Calculated properties

Tl$_2$AlGaSe$_4$ in I$\bar{4}$2m; BLYP; cell volume per atom 31 Å3/atom
Cu$_2$NiAu$_3$Ag$_3$In$_6$ in R3; DFT-r2SCAN; ΔH$_f$ -0.1 eV/atom
NiRhCo$_8$Pt in Cm; DFT-PBEsol; ΔH$_f$ 0.0 eV/atom
AuAl in P63/mcm, (0001) surface, 9.5 Å film; vdW-DF2; density of states within about 0.2 eV of the Fermi energy 0.304 states/eV per atom